Calculated properties

## Si–Pt pair (neutral atoms, isolated), lowest potential curve found, separated-atom asymptote set to zero
scalar-relativistic LDA results
remark: not checked against measurements
E_int at R = 0.6 Å: 858.0 eV
E_int at R = 0.7 Å: 505.9 eV
E_int at R = 0.8 Å: 309.0 eV

## ruthenium aluminide (Pm-3m, No. 221), one-dimensional strain normal to (111), laterally clamped
GGA-PBEsol results
true stress at 1.2% tensile strain: 4.53 GPa
true stress at 3% tensile strain: 10.4 GPa
true stress at 6% tensile strain: 18.2 GPa
true stress at 9% tensile strain: 23.8 GPa
true stress at 12% tensile strain: 27.8 GPa
true stress at 15% tensile strain: 30.4 GPa

## TiF on the Si-terminated C49-TiSi2(021) surface (a < c < b)
optB88-vdW//rev-vdW-DF2 results
remark: the same calculation in rev-vdW-DF2 missed its lab check
formation energy w.r.t. Ti(s) + HF(g) + H2(g): -2.74 eV

## CH2 adsorbed on bare Mo(110), coverage 0.89 per nm², intact
vdW-DF2 results
length of the shortest adsorbate-to-surface C-Mo bond: 2.24 angstrom

## Al3Ni (Pnma), stoichiometric crystal
r2SCAN + transition-state theory with r2SCAN vibrations results
remark: this method missed its lab check on diffusion in compounds; leaves out a mechanism that could be faster; a lower path may exist
local Arrhenius slope −k_B ∂ln D/∂(1/T) at 300 °C for net-transport, non-tracer D of Al along c: 1.98 eV
lg D of Al parallel to c at 100 °C, mass-transport diffusivity rather than tracer diffusivity, D in cm² s⁻¹: -27.9
lg D of Al parallel to c at 300 °C, mass-transport diffusivity rather than tracer diffusivity, D in cm² s⁻¹: -18.6
lg D of Al parallel to c at 400 °C, mass-transport diffusivity rather than tracer diffusivity, D in cm² s⁻¹: -16.0
frequency factor D_0 for net transport of aluminum along c, as distinct from tracer diffusion: 0.06 cm²/s
activation volume ΔV* of the net-transport diffusion coefficient of Al along c (not the tracer coefficient): 0.87 atomic volumes

## amorphous Si3N4 with 4.3 NH2 and 4.3 NH per nm², reaction [C5H8O2]H* + RuO4 → [C5H8O2]ORuO2(OH)* at a full inhibitor layer of pivalic acid (bound by tBuCOOH + NH2* → C5H9O2* + NH3; 3.4 per nm²), 1.16 nm² cell, gas at 10 Pa
transition-state theory on HSE06-D3(BJ)//r2SCAN+rVV10 results
remark: not checked against measurements; an unconfirmed saddle; its edge-sharing tetrahedra may be unusually reactive; its electronic state is in doubt; one patch of a glass that a learned potential made; the slab has a lower form; with estimated vibrations
log₁₀ of the net reaction rate per surface site (s⁻¹) at 150 °C, side reactions ignored: -8.7
log₁₀ of the net reaction rate per surface site (s⁻¹) at 250 °C, side reactions ignored: -6.9
log₁₀ of the net reaction rate per surface site (s⁻¹) at 350 °C, side reactions ignored: -5.7

## wurtzite ZnO with Li on 4.17% of the cation sites and In on 4.17% of the cation sites, stress-free, one quasi-random Zn44Li2In2O48 cell, single domain
HSE results
remark: not checked against measurements
e33 piezoelectric coefficient: 1.23 C/m2
e31 piezoelectric coefficient: -0.58 C/m2
e15 piezoelectric coefficient: -0.44 C/m2
thin-film piezoelectric stress constant e31,f (clamped): -1.18 C/m2

## electron-induced heterolytic cleavage ClO2 → ClO⁺ + O⁻ in the gas phase
PBE0-D3(BJ)//ωB97X-D3(BJ) results
remark: not checked against measurements
thermochemical threshold at 0 K: 11.99 eV

## gallium(III) arsenide, vacancy-mediated Y diffusion on the Ga sublattice, path: the lowest for long-range travel, charge -3
DD-r2SCAN results
remark: the same calculation in r2SCAN missed its lab check
migration volume ΔV_m = ∂E_m/∂P: 1.0 Å^3
lowest slope of migration energy vs. tensile biaxial strain in the (001) plane among hop orientations: -53 meV/%
highest slope of migration energy vs. tensile biaxial strain in the (001) plane among hop orientations: 70 meV/%
min. dE_m/dε over orientations (uniaxial stress ∥ [110], tensile ε > 0): -39 meV/%
maximum strain derivative of the migration barrier over orientations, uniaxial stress along [110] (tensile strain positive): 82 meV/%

## self-trapped hole center in the peroxide configuration (q = +2) in amorphous In-Ga-Zn oxide (5:1:3 cation ratio), in the few-Å vicinity of a VBM O atom, initially threefold coordinated (Zn 2.00 Å, In 2.09 Å, In 2.14 Å)
DD-PBE0 results
remark: a learned potential made the glass; not checked against measurements, and a related check on crystals missed; a single hole may be bound too weakly; one site in one model
correlation energy U: -0.67 eV

## amorphous InGaZnO4 generated with a cooling rate of 3 K/ps, Ga atom (bonded to 4 O; 3.60 Å from the defect) at an O vacancy (charge 0; the missing O was bonded to 2 In, 1 Ga and 1 Zn; nearest metals Zn at 1.5 Å, In at 1.9 Å, Ga at 2.1 Å, In at 3.0 Å and Ga at 3.6 Å)
r²SCAN results
remark: such values missed their lab check; a learned potential made the glass; includes a lasting rearrangement of the glass
nuclear quadrupole coupling constant C_Q of ⁷¹Ga: 19.5 MHz
quadrupolar asymmetry parameter η_Q: 0.45

## CuAu-ordered GaAlAs2, substitutional Pt impurity at the Ga site, chemically ordered alloy, elemental reservoirs (Δμ_i = 0 for all species)
r2SCAN with HSE06 band edges results
remark: not checked against measurements
formation energy with the Fermi level at midgap: 2.16 eV
most stable charge state with the Fermi level at midgap: -1 e

## non-crystalline Al2O3 layer over a non-crystalline InGaZn4O7 underlayer, O vacancy with added 2 H (charge +2; 1.4 Å into the amorphous Al2O3 from the interface; nearest its centre are Al at 1.3 Å, O at 1.4 Å and O at 1.5 Å) in a stack
PBEsol on HSE06 geometries results
remark: atoms' shifts narrowly missed their lab check; one small model of the interface; includes a wider rearrangement of the stack
defect-induced initial-state ΔE_B(O 1s) for one atom at a distance of 3.8 Å from the defect center: 0.85 eV
defect-induced initial-state ΔE_B(O 1s) for one atom at a distance of 4.0 Å from the defect center: 0.21 eV
defect-induced initial-state ΔE_B(Zn 2p) for one atom at a distance of 4.2 Å from the defect center: 0.41 eV
defect-induced initial-state ΔE_B(Al 2p) for one atom at a distance of 4.5 Å from the defect center: 0.71 eV
defect-induced initial-state ΔE_B(O 1s) for one atom at a distance of 5.0 Å from the defect center: 0.60 eV
defect-induced initial-state ΔE_B(Al 2p) for one atom at a distance of 5.3 Å from the defect center: 0.57 eV

## gaseous SiCl(NHMe), name: chloro(methylamido)silicon
ωB97X-D3(BJ) results
q_Hirshfeld(Si): 0.22 e
q_Hirshfeld(Cl): -0.18 e
Hirshfeld charge on the methylamido ligand: -0.04 e

## hydrolysis of the Si–Si bond in the SiGe cluster model SiH(GeH3)(SiH3)-SiH3 in aqueous solution, direct pathway with no adduct intermediate, in pure water, 3 extra water molecules treated explicitly
ωB97M-V/SMD//B3LYP-D4 results
remark: this method missed its lab check
Gibbs free energy of association of the separated reactants into the reactant complex at 25 °C: 22.5 kJ mol⁻¹
Gibbs energy of activation Δ‡G at 25 °C referenced to the separated reactants (Si–O bond making, Si–Si bond breaking, 4 hydrogen transfers): 143.0 kJ mol⁻¹
ΔG of the product complex vs. separated reactants (25 °C): -34.5 kJ mol⁻¹

## transition state of the gas-phase reaction HCl + Si(OSiH3)3 → H + SiCl(OSiH3)3, doublet path; second reactant: a molecular model of an E′ centre, which is a threefold Si with an unpaired electron; surface modeled: silica
ωB97X-D3(BJ) results
H···Cl separation in the bond undergoing cleavage: 1.44 angstrom
Mayer bond order (MBO) of the H–Cl bond being broken: 0.62
length of the forming Si–Cl bond: 2.44 angstrom
Mayer bond order of the incipient Si···Cl bond: 0.58

## splitting of Al(CH3)Cl* into AlCl* + CH3* on the mixed aluminum/nickel-terminated NiAl(110) surface
r2SCAN+rVV10//rev-vdW-DF2 results
remark: this method puts whole depositions too far uphill
ΔE_r (each adsorbed species calculated separately): 0.43 eV

## wz-AlN:Ca,Zr with 8.33% Ca and 8.33% Zr as percentages of all cation sites, (0001) epitaxial film, +2% biaxial strain, alloy modeled by one Al40Ca4Zr4N48 SQS
LDA results
remark: the same calculation in r2SCAN+rVV10 missed its lab check
ε_∞,⊥: 5.08
electronic contribution-only relative permittivity ε_∞,33, 3 ∥ c: 5.33

## the aqueous equilibrium [Pd(H2O)4]²⁺ + NH2OH ⇌ [Pd(NH2OH)(H2O)3]²⁺ + H2O, ligand, in any protonation state: hydroxylamine
ωB97M-V/SMD//B3LYP-D4 with 12 explicit outer waters plus a DLPNO-CCSD(T) correction found without them results
remark: the same calculation in ωB97M-V/SMD missed its lab check; the method's mean absolute error on like measurements is 2.3 log units; a structure keeps a stray imaginary mode
common logarithm of the equilibrium binding constant at 25 °C: 10.5

## wurtzite AlN with 16.7% La on the cation sublattice, (0001)-oriented film at -3% epitaxial strain, biaxial, one Al40La8N48 special quasirandom structure, uniform switching through the hexagonal layered (h-BN-type) phase
HSE06 on r2SCAN+rVV10 geometries results
remark: not checked against measurements
polarisation switching barrier: 491.8 meV per formula unit

## Pb-doped, O-deficient tetragonal Hf0.5Zr0.5O2 (P42/nmc) with Pb on 3.12% of cation sites and compensating vacancies on 1.56% of O sites, fully relaxed Zr16Hf15PbO63 supercell, one special quasi-random structure
GGA-PBEsol results
remark: not checked against measurements; the tetragonal cell is distorted, and is tetragonal only on average; the cell is held, and may deform if free
ε_∞ (mean): 5.41

## In4AsP3 (P-43m, No. 215), substitutional B impurity at the P site, chemically ordered alloy, elemental reservoirs (Δμ_i = 0 for all species)
HSE results
remark: not checked against measurements
formation energy with the Fermi level at midgap: 3.59 eV
most stable charge state with the Fermi level at midgap: -2 e
charge-state -1 formation energy (E_F at the VB maximum): 4.22 eV
charge-state -2 formation energy (E_F at the VB maximum): 4.74 eV

## Cp adsorbed on Si-terminated ZrSi2(021) (axes c < a < b)
RPBE//rev-vdW-DF2 results
remark: the same calculation in rev-vdW-DF2 missed its lab check
formation energy w.r.t. CH4(g) + H2(g): 6.56 eV

## Ar–Rh pair (neutral atoms, isolated), lowest potential curve found, separated-atom asymptote set to zero
scalar-relativistic r2SCAN results
remark: not checked against measurements
E_int at R = 0.6 Å: 839.5 eV
E_int at R = 0.7 Å: 507.1 eV
E_int at R = 0.8 Å: 301.6 eV
E_int at R = 0.9 Å: 181.0 eV
E_int at R = 1 Å: 112.0 eV
E_int at R = 1.1 Å: 71.54 eV